Simulation summary

* TiV8 in No. 139: r²SCAN atomic volume 14 Å³ per atom
* C27CoHf20Zr6 in No. 225: r²SCAN magnetic moment 0.0 μB per atom
* Ca2F6Ti in No. 164: r²SCAN heat of formation -3.9 eV atom⁻¹
* rocksalt lead polonide (1 0 0): r2SCAN+rVV10 ionisation energy 4.6 eV
* N2O2WZr (0 0 1) in No. 4: r²SCAN γ_surf 1.4 J/m²
* Co3O5Zr in No. 14: r2SCAN+U+rVV10 density 5.96 g cm⁻³, energy above the convex hull of competing phases 46 meV per atom
* Sb3Sc2Si5 in No. 156: r2SCAN+rVV10 heat of formation -0.4 eV atom⁻¹
* HfFeSi in P-62m, double counting: fixed, kelvin: 600: r2SCAN+DMFT at 600 K with a fixed double counting, paramagnetic paramagnetic DMFT band gap 0.0 eV
* Ni8Sc3Ti5 in No. 221: r²SCAN atomic volume 14 Å³ per atom
* U2Co3Al in R-3m: r²SCAN bulk modulus K 159 GPa
* O4SiTa in No. 1: r²SCAN magnetic moment 0.0 μB per atom
* CuHf2Si3 in No. 74: r²SCAN density 8.92 g cm⁻³, energy above the convex hull of competing phases 5 meV per atom, cohesive energy 5.71 eV atom⁻¹, DOS(EF) 0.23 per eV per atom
* AlTi2N3 in Cmcm: r²SCAN atomic volume 10 Å³ per atom
* NiSi2Tc in No. 62: r²SCAN atomic volume 13 Å³ per atom
* HfO4W in No. 113: r²SCAN density 9.92 g cm⁻³, energy above the convex hull of competing phases 57 meV per atom, cohesive energy 7.18 eV atom⁻¹, DOS(EF) 0.06 per eV per atom
* Ir3O8Ti in No. 71: r²SCAN heat of formation -1.5 eV atom⁻¹
* Ni11Ir in P-62m: r²SCAN heat of formation 0.0 eV atom⁻¹
* CoNa2NiO4 (0 1 0) in No. 15: r²SCAN γ_surf 0.8 J/m²
* Sr2CaH6 in P21/c: r²SCAN magnetic moment 0.0 μB per atom
* CMo4P2 (1 0 1) in No. 55: r²SCAN γ_surf 1.7 J/m²
* AgAuCuNaS2 in No. 9: HSE06 heat of formation -0.5 eV atom⁻¹
* LaRuZn2 in Cmcm: r2SCAN+rVV10 density 7.97 g cm⁻³, energy above the convex hull of competing phases 58 meV per atom, cohesive energy 3.86 eV atom⁻¹, DOS(EF) 0.59 per eV per atom
* WNiP in P-62m, anion: P: r²SCAN hydrolysis energy (forming PH3) 0.05 eV per H₂O
* CO6SnZn2 in No. 166: r2SCAN+rVV10 density 4.44 g cm⁻³, energy above the convex hull of competing phases 288 meV per atom, cohesive energy 4.61 eV atom⁻¹, DOS(EF) 0.02 per eV per atom
* BBaO4Y in No. 12: the learned potential PET-MAD, at its own relaxed structure and not DFT's mean atomic volume of the MLFF-optimized structure 13.93 Å³ per atom, MLFF-predicted E_form after MLFF relaxation -3.287 eV atom⁻¹, ML-potential decomposition energy (negative if stable, all structures relaxed with the same potential) 72 meV per atom
* Au3BiCaF2 in No. 14: r²SCAN atomic volume 19 Å³ per atom
* Ge2Mn4Nb7W in No. 25, double counting: fixed, bands: r2scan, kelvin: 600: r2SCAN+DMFT at 600 K with a fixed double counting magnetic-ion share of the DMFT DOS at the gap edge where that share is smaller (0 if gapless or if a wide band sets the gap) 0.00 %
* Cr3S4 in No. 141: r2SCAN+U bulk modulus K 79 GPa
* AsFrRb2 in No. 225: r²SCAN calculated band gap 0.8 eV
* Al2O7Si2 in No. 12: r²SCAN density 3.43 g cm⁻³, energy above the convex hull of competing phases 81 meV per atom, cohesive energy 6.38 eV atom⁻¹; vs measured: Al2O7Si2 (metakaolinite): density = 2.6 g/cm³ (298 K)
* Ge2Ru3 in No. 11: r²SCAN heat of formation -0.1 eV atom⁻¹
* MnNi10V4 in No. 71: r²SCAN (remark: the magnetic order is undecided) maximum on-site magnetic moment 3.13 μ_B, magnetisation μ0M 0.13 T, magnitude of the spin polarisation P at the Fermi energy 4 %, magnetic energy difference ΔE = E_other − EFM (lowest-energy other order) 0.0 meV per magnetic atom